[LDA] SeSn2Te (P4/mmm), (100)-plane biaxial strain: +0.75%: strain-induced change in total energy = 1.023 meV/atom, mean in-plane stress σ∥ (positive = tensile) = 0.776 GPa